DFT results

When Ge2MgS2Te (P-3m1, #164) is calculated with MACE-MPA-0 (machine-learned potential), the volume is 22.1 Å³/atom. We ran HSE06 on In4CdP4S (R3m, #160) (+2% (0001) biaxial strain) and found that its volume is 26.4 Å³/atom. We ran PBEsol on Zn6Mg2S5Se3 (P3m1, #156) and found that its volume is 21.2 Å³/atom. When Sn2GaAlSr2H2 (P3m1, #156) is calculated with MACE-MPA-0 (machine-learned potential), the volume is 22.0 Å³/atom.